Calculated properties

compound	system	theory	remark	result
polar orthorhombic (Pca21) ZrO2 with Gd on 6.25% of the cation sites and compensating vacancies on 1.56% of the O sites	(001) film at -1% biaxial strain, one quasi-random Zr30Gd2O63 cell, uniform polarization reversal with the polar and spacer layers swapping roles	r2SCAN	not checked against measurements	ΔE$_{sw}$ (switching barrier) 24.0 meV per formula unit; energy of the switched state relative to the initial state, with the dopant sites unchanged 9.3 meV per formula unit; half the switched polarization along c 48.7 μC cm⁻²
gas-phase dissociative electron attachment e⁻ + AlMe(OiPr) → AlMe + OiPr⁻	-	CCSD(T)//ωB97X-D3(BJ)	not checked against measurements	thermochemical threshold E$_{th}$(0 K) 1.63 eV
bare, siloxane-bridged (0001) surface of α-quartz SiO$_2$	reaction H2O → OH* + H* (dissociative adsorption), 1.44 nm² supercell	RPBE//r2SCAN+rVV10	not checked against measurements	adsorption energy prior to reaction (negative values indicate binding) 0.02 eV; reaction energy (from the separated reactants to the product, at the best site found) 2.05 eV
vapor-phase NH$_3$ addition to MoO$_2$Br$_2$ producing Mo(NH$_2$O)(OH)Br$_2$	-	ωB97X-D3(BJ)	-	entropy of reaction at 298 K and 1 bar -129.3 J/(mol K); zero-point energy correction to the reaction enthalpy 11.9 kJ mol⁻¹